| Formula | Space group | Method | Remark | Elastic Debye temperature [K] |
|---|---|---|---|---|
| Mo3Ir2Cu3 | Amm2, no. 38 | PBEsol | - | 288.1 |
| TaNbAs2O10 | Amm2 | HSE06 | - | 391.2 |
| ordered Ga0.5Al0.5Sb | Pmm2, no. 25 | PET-MAD-S 1.6 (machine-learned potential) | - | 254.6 |
| HfSn3Zr4C2 | Fmmm, no. 69 | PBEsol | - | 235.4 |
| LaCu2Au | P4/mmm, no. 123 | PBEsol | - | 107.1 |
| Y2Au2Ga | Cmmm, no. 65 | PBEsol | - | 212.4 |
| HfV4 | C2/m, no. 12 | r2SCAN | doubtful: it relaxed to a cell whose proportions differ from the given one's by over 8% | 279.5 |
| Sc3SeS2 | Immm, no. 71 | HSE06 | - | 451.8 |
| ordered LiAl0.5Ga0.5Se2 | I-4, no. 82 | PBEsol | - | 246.1 |
| Ca2Pb3O8 | C2/m | PBEsol | - | 306.8 |
| ordered NaIn0.5Ga0.5Se2 | I-4, no. 82 | PBEsol | - | 153.1 |
| La2Cu2Sn | Cmmm, no. 65 | r2SCAN | - | 203.8 |
| Hf2Mn | I4/mmm, no. 139 | PBEsol | - | 203.7 |
| NaCa2InCl6 | R3, no. 146 | PBEsol | - | 206.9 |
| V3CoIr2 | C2/m, no. 12 | MACE-MPA-0 (machine-learned potential) | - | 393.8 |
| ordered In0.25Ga0.25Al0.5Sb | Amm2, no. 38 | PBEsol | - | 245.4 |
| AuNi2Sn | P4/mmm, no. 123 | HSE06 | - | 271.6 |
| ordered Ca0.5Sr0.5F | R-3m, no. 166 | LDA | - | 318.1 |
| ScIrCu | Cmcm, no. 63 | HSE06 | - | 294.0 |
| K2TeCl4 | I4/mmm, no. 139 | BEEF-vdW | - | 158.8 |
| CdAlAsS | R3m, no. 160 | PBEsol | - | 295.0 |
| InGa4AlAs6 | P3m1, no. 156 | PBEsol | - | 313.2 |
| ordered Cd0.75Mg0.25S0.25Te0.75 | R3m, no. 160 | PBEsol | - | 172.8 |
| PdAgZn | I4mm | HSE12s | doubtful: it relaxed to a cell whose proportions differ from the given one's by over 8% | 231.4 |